Calculated properties

| Formula | Symmetry | System | Functional | Result |
|---|---|---|---|---|
| Ti$_4$VCN$_4$ | Immm | -1.5% equibiaxial strain in (001), other strain components zero | r2SCAN | near-Fermi-level density of states (DOS, window half-width ≈ 0.2 eV) 0.429 states/eV per atom; strain energy per atom 10.23 meV atom⁻¹; half-trace of the in-plane stress tensor (compression negative) -11.75 GPa |
| Cu2NbN2Br | P-6m2 | - | LDA | near-Fermi-level density of states (DOS, window half-width ≈ 0.2 eV) 0.707 states/eV per atom |